r2SCAN predicts that a free-standing 0.79 nm diameter [10-10] nanowire of Al3Ir (P63/mmc) (24 atoms per repeat, as Al18Ir6) has a mean change in bond length on relaxing from the ideal cut of -0.8 % and a largest distance between nuclei across the wire of 7.3 Å. r2SCAN gives a Ga atom (bonded to 4 O at 1.76 to 1.92 Å) in amorphous In-Ga oxide (In:Ga = 1:2) (defect-free, quenched sample 7) (remark: such values missed their lab check; a learned potential made the glass; the sign means little, as η is near 1) a quadrupole coupling C_Q of ⁷¹Ga of 19.2 MHz and a field-gradient asymmetry η of 0.97. rev-vdW-DF2 gives the band of the rock of CH2 bonded to C and Zn (mixed with the rock of CH3 bonded to C; one mode per cell) at the reacting site after the step ZnEt2 → ZnEt* + Et* on Ru(0001), with a quarter layer of O in hcp hollows (2×2) (1.0 nm² cell) (remark: not checked against measurements; the product may have lower forms) an infrared intensity (per cell, field normal to the surface) of 0.0 km/mol. optB88-vdW//rev-vdW-DF2 gives the reaction BH3* + I* → BH2* + HI* on the Cu(111) surface (remark: not checked against measurements) a reaction energy (each species adsorbed separately) of 2.02 eV.